Formula  Space group  System  Theory  Result
Ag3VO4  Pmn21, #31  -  r2SCAN meta-GGA  field gradient Vzz (V) 0.75 ×10²¹ V/m²; field gradient's asymmetry (V) 0.22; quadrupole coupling size (V) 0.944 MHz; highest NQR line (V) 0.201 MHz
MnAl2Te4  I-4, #82  -  r2SCAN+rVV10  formation energy -0.55 eV per atom
Ti2MoAl2  C2/m, #12  -  r2SCAN meta-GGA  interband ε2 (3 eV) 20; interband ε2 (5 eV) 9.7
jadarite NaLiHSiB3O8  -  -  r2SCAN meta-GGA  bulk modulus 58 GPa
Ca2In2O5  Pnma, #62  -  r2SCAN meta-GGA  hole mass (along a) 0.66 m_e; hole mass (along c) 1.1 m_e
AgZn2GaS4  I-42m, #121  -  GW (G0W0 from r2SCAN)  theoretical band gap 2.93 eV
Cs4CaCd3F12  Im-3m, #229  -  r2SCAN meta-GGA  distance to the next valence band 0.52 eV
CsKMg2As2  P4mm, #99  -  r2SCAN+rVV10 shifted to the HSE06 gap  refractive index at long wavelengths 2.55; electronic permittivity 6.52; refractive index at 589 nm 2.94; birefringence at long wavelengths 0.021; birefringence at 589 nm 0.069; onset of direct absorption at 1 per μm 1.95 eV
Ru3Be17  Im-3, #204  -  r2SCAN meta-GGA  states at the Fermi level per eV per atom of its element (Ru 4d) 0.39
WRh2Zn  P4/mmm, #123  -  r2SCAN meta-GGA  interband ε2 (0.5 eV) 30; interband ε2 (0.75 eV) 28; interband ε2 (1 eV) 28; interband ε2 (1.25 eV) 27; interband ε2 (1.5 eV) 29; interband ε2 (2 eV) 25
beta-Li3VO4  -  -  r2SCAN meta-GGA  elastic constant (C11) 125 GPa; elastic constant (C12) 52.5 GPa; elastic constant (C13) 44.9 GPa; elastic constant (C22) 122 GPa; elastic constant (C23) 43.4 GPa; elastic constant (C33) 103 GPa
NiIr2Zn5  I4/mmm, #139  193Ir Mössbauer spectroscopy  r2SCAN meta-GGA  isomer shift against Ir metal (Ir) -0.90 mm/s
Ag7Au  Fm-3m, #225  -  r2SCAN meta-GGA  reflectance (450 nm) 86 %; reflectance (550 nm) 96 %; reflectance (633 nm) 96 %; reflectance (650 nm) 96 %
Sc2RhAg  Fm-3m, #225  -  r2SCAN meta-GGA  interband ε2 (3 eV) 9.9; interband ε2 (5 eV) 9.7
CrMoSe4  P-6m2, #187  -  r2SCAN+rVV10  elastic constant (C11) 150 GPa; elastic constant (C12) 38.1 GPa; elastic constant (C13) 14.4 GPa; elastic constant (C33) 42.9 GPa; elastic constant (C44) 12.2 GPa
La2Ir4ZnP3  P-4m2, #115  -  r2SCAN meta-GGA  mean Bader charge (La) 1.61 e; mean Bader charge (Ir) -0.70 e; mean Bader charge (Zn) 0.40 e; mean Bader charge (P) -0.28 e
KLiReBr6  P-31c, #163  -  HSE06 hybrid DFT  theoretical band gap 2.87 eV
ZnPt3O8  R-3m  -  r2SCAN+rVV10  magnetisation 0.17 T; spin polarisation at Fermi level -100 %
BaV2O6  C2/m, #12  -  r2SCAN meta-GGA  electrons per atom (filled shells, Ba 5p) 5.8; band centre from the valence band top (filled shells, Ba 5p) -10.50 eV; electrons per atom (filled shells, V 3d) 2.9; band centre from the valence band top (filled shells, V 3d) -3.26 eV; electrons per atom (filled shells, O 2p) 4.8; band centre from the valence band top (filled shells, O 2p) -2.27 eV
Ba3Ge6O9N4  P3, #143  -  r2SCAN meta-GGA  shear modulus 40.8 GPa; Young's modulus 104 GPa; Poisson ratio 0.27; density 5.07 g/cm³; hydrostatic bulk modulus 73.5 GPa; universal anisotropy index 0.73
PdAlSi  F-43m, #216  -  r2SCAN meta-GGA  interband ε2 (0.5 eV) 30; interband ε2 (0.75 eV) 5.9; interband ε2 (1 eV) 2.2; interband ε2 (1.25 eV) 1.3; interband ε2 (1.5 eV) 1.0; interband ε2 (2 eV) 2.5
Ti3PdC  C2/m, #12  -  r2SCAN meta-GGA  magnetisation 0.021 T; spin polarisation at Fermi level -3 %
AlS  Imm2, #44  -  r2SCAN meta-GGA  formation energy -0.96 eV per atom
TiCu2Au2  C2/m  -  r2SCAN meta-GGA  nearest neighbours (Cu–Au) 2.66 Å; nearest neighbours (Ti–Au) 2.71 Å